Computed values

formula & symmetry & case & method & remark & result \\
\hline
gaseous MoCp(OMe)2⁺ & - & singlet, cation of: (cyclopentadienyl)dimethoxomolybdenum & ωB97M-V//ωB97X-D3(BJ) & - & singlet–triplet electronic energy gap (E$_T$ − E$_S$) 0.36 eV \\
H-covered Al(111) (3.6 H atoms per nm² on the terrace) & - & etch step *AlH2 + *H → AlH3(g) (the Al is an adatom, and takes H from the terrace), cell area 1.10 nm² & RPBE//r²SCAN+rVV10 & not checked against measurements & ΔE$_{rxn}$ (to separated products) 0.18 eV; reaction energy to the adsorbed products, before desorption -0.48 eV; desorption energy of the product molecule 0.67 eV; energy change to the adsorbed product in its lowest-energy binding mode found -0.54 eV; ΔE$_{des}$ of the volatile product from its most stable adsorbed configuration located 0.72 eV \\
In-Ga-Zn oxide (amorphous, 3:1:2 metal atomic ratio) & - & O atom (bonded to 1 Ga and 3 Zn; 3.06 Å from the defect) at an O vacancy (charge 0; the missing O was bonded to 1 In, 1 Ga and 2 Zn; nearest metals Ga at 1.7 Å, In at 1.9 Å, Zn at 2.4 Å, Zn at 2.9 Å and Zn at 2.9 Å) & r²SCAN & not checked against measurements; a learned potential made the glass; includes a lasting rearrangement of the glass; with the core hole its sign may differ & ΔE$_B$(O 1s, initial state) with respect to the pristine-film O average 0.32 eV; initial-state contribution to the O 1s binding energy shift, referenced to the same atom with no defect present -0.07 eV \\
the reaction Al(MeCp)I2* → Al(MeCp)I* + I* on Al/Sc-terminated Al3Sc(111) & - & - & RPBE//rev-vdW-DF2 & - & E$_a$ from the adsorbed reactant 0.14 eV; transition-state energy relative to the gas-phase reactant -0.67 eV \\
the gas-phase dissociative ionization e⁻ + NiBr(NH2) → NiBr⁺ + NH2 + 2 e⁻ & - & - & r²SCAN-D4//ωB97X-D3(BJ) & not checked against measurements; a ground state's spin is unsure & 0 K thermochemical threshold energy 11.91 eV \\
β-Si$_3$N$_4$ (0001) with surface densities of 6.0 nm⁻² for NH$_2$ and 6.0 nm⁻² for NH & - & C atom (in C10H24N3W; bonded to 3 H and N; one of 2 alike) of the adsorbed product of the step N-H* + W(NtBu)2(NMe2)2 → N-W(NtBu)2(NMe2)* + HNMe2, θ = 0.67 nm⁻² & PBEsol ΔSCF on r²SCAN+rVV10 geometries & not checked against measurements; the product may have lower forms & core-level C 1s binding-energy shift (relative to C bonded to 3 H and N in gaseous W(NtBu)2(NMe2)2) -1.01 eV \\
Mo(CO)2(NO)* → Mo(CO)(NO)* + CO* on Mo(110) & - & - & harmonic transition-state theory on optB88-vdW//rev-vdW-DF2 & the same calculation in rev-vdW-DF2 missed its lab check on barriers; the barrier may be far too high, as the path may not begin at the reactant's lowest pose & 200 °C forward rate constant, log10(k/s⁻¹) 8.1; 300 °C forward rate constant, log10(k/s⁻¹) 9.0; 400 °C forward rate constant, log10(k/s⁻¹) 9.6; lg(k$_{rev}$/s⁻¹) at 300 °C, site-normalised, unit coverages 8.5 \\
model native oxide of W: a-WO$_3$, 4.1 OH nm⁻² & - & inhibitor layer of acetic acid (bound by AcOH + OH* → C2H3O2* + H2O), supercell area of 1.46 nm² & r²SCAN+rVV10 & this method missed its lab check on layers' densities and losses; another form might fill its gaps; one patch of a glass that a learned potential made & stepwise reaction energy per added molecule for a coverage increase from 2.7 to 3.4 molecules/nm² 0.26 eV; stepwise reaction energy per added molecule for a coverage increase from 3.4 to 4.1 molecules/nm² 0.41 eV \\
B2 ScCu & Pm-3m & - & PBEsol + Boltzmann transport & the same calculation in r2SCAN missed its lab check & electron mean free path λ at 295 K, from the ρλ product and the phonon-limited resistivity 4.48 nm; current-weighted mean electron scattering length λ$_{mfp}$ at 295 K 4.63 nm \\
SiH$_3$F* dissociation to SiH$_3$* + F* at the (111) surface of iridium & - & - & harmonic transition-state theory on RPBE//rev-vdW-DF2 & it probably has a faster way to split; only an estimate, as no saddle converged; a reactant or product has no intact minimum & lg(k$_{rev}$/s⁻¹) at 300 °C, site-normalised, unit coverages 13.1 \\
bare GaAs(110) & - & etch step HF(g) → F (on 1 Ga) + H (on 1 As) (HF splitting its H-F bond, starting over Ga and As), 1.35 nm² cell & r²SCAN+rVV10 & charges from the smooth valence density & transition-state Bader charge summed over all atoms of the incoming gas -0.43 e; total Bader charge of the gas-derived atoms in the adsorbed product state -0.91 e \\
peroxide O-O bond arising from self-trapping of holes (net charge +2) in the amorphous InGaZnO$_4$ network & - & within a few Å of an O site at E$_V$, initially d(O–Ga) = 1.79 Å and d(O–Zn) = 1.90, 2.05 Å, E$_F$ = E$_C$, vs. pristine film & HISS & a learned potential made the glass; not checked against measurements, and a related check on crystals missed; one site in one model & charged-state formation energy (q = +2) 4.05 eV \\